First-principles data

Within r2SCAN meta-GGA, a substitutional Nb impurity at the Zr site (Nb_Zr) in polar orthorhombic zirconium(IV) oxide (remark: the spin is unsure) is found to have an unpaired-spin count for q = +1 of 0.0, an unpaired-spin count for q = 0 of 1, an unpaired-spin count for q = -1 of 2, an on-site magnetic moment of Nb in the 0 charge state, integrated over the PAW sphere of 0.74 Bohr magnetons and an on-site magnetic moment of Nb in the -1 charge state, integrated over the PAW sphere of 1.37 Bohr magnetons.